At the ωB97X-D3(BJ) level, the product adduct of Hf(CH3CH2NCH3)3(OSiH3) and CH3CH2NHCH3 resulting from the gas-phase reaction between Hf(CH3CH2NCH3)4 and SiH3OH (singlet; second reactant: a molecular model of a lone silanol, in its smallest model; surface modeled: silica) shows a H-N distance (bond that the reaction forms) of 1.02 Å and a H-N Mayer bond order (bond that the reaction forms) of 0.94.
At the RPBE//rev-vdW-DF2 level, the (012) surface of Rh2Si (rhodium silicide) (space group Pnma) (outer planes as cut: Rh/Rh/Rh/Rh at depths of 0.0/0.1/0.7/0.8 Å, axes: 5.5 × 3.9 × 7.4 Å) (remark: not checked against measurements) shows a work function of 4.46 eV.
According to r2SCAN+rVV10, the reaction Zn* + F* + Hacac(g) → Zn(acac)* + HF(g) at a top Zn atom (originally bonded to 5 F) on (110) ZnF2 (lateral cell area of 1.65 nm²) (remark: not checked against measurements) has a reaction energy of the ligand's uptake of -0.44 eV.
According to DFT-HSE06, nitrogen substituting for oxygen in amorphous indium gallium oxide with In:Ga = 1:5 (at an O site with original Ga–O bond lengths of 1.87, 1.91 and 1.92 Å) (remark: a learned potential made the glass; not checked against measurements, and a related check on crystals missed; one site in one model) has a reaction energy of filling the O vacancy (negative if favourable) (from ½N2, charge 0 when empty and -1 when filled, Fermi level at the conduction band minimum) of -0.20 eV and a reaction energy of filling the O vacancy (negative if favourable) (from ½N2, charge +2 when empty and -1 when filled, Fermi level at the conduction band minimum) of 0.09 eV.
According to r2SCAN + T-matrix and Boltzmann transport, the arsenic interstitial (As(i)) in AlN (aluminium nitride) (-1 charge state, 1 × 10²⁰ defects per cm³, excluding scattering by free carriers, isotropic average) (remark: this method missed its lab check on dopants that give free carriers; the defect's scattering is probably a little low; rough, as an atom is too loosely held to be harmonic) has a reduction of the lattice thermal conductivity at 300 K of 80 % and an added thermal resistivity at 300 K of 12 m K/kW.
According to ωB97M-V/SMD//B3LYP-D4, the first intermediate in the aqueous cleavage of the Si-O bond of Si(OH)2F-OSi(OH)3 (a cluster model of SiO2) by water (helped by NH3) (3 further explicit waters, etchant at 1 mol/L, associative path; at this point: adduct) has a Si-O Wiberg bond order (bond to the leaving group) of 0.69, an intrinsic atomic orbital charge on the central Si of 1.92 e and an intrinsic atomic orbital charge on the leaving O of -1.03 e.
At the r2SCAN on r2SCAN+rVV10 geometries level, w-Al0.750Sc0.125B0.125N with a 180° domain wall on (11-20) (armchair 180° wall, one random site decoration, 240 sites) (remark: not checked against measurements) shows a wall energy of 182 mJ/m² and a mean barrier for the wall to move one step, held flat of 171 mJ/m².
At the rev-vdW-DF2 level, an ordered monolayer of the aminosilane C12H29NSi (O-H* + R-SiMe2(NMe2) → O-SiMe2R* + HNMe2, R = octyl) on hydroxylated α-Al2O3(0001) (15.3 bridging OH/nm²) (packing density 2.04 molecules/nm², 2 per supercell) (remark: this kind of calculation missed its lab check) shows a monolayer thickness (from the uncoated surface's top atom to the molecules', not counting H) of 7.7 Å.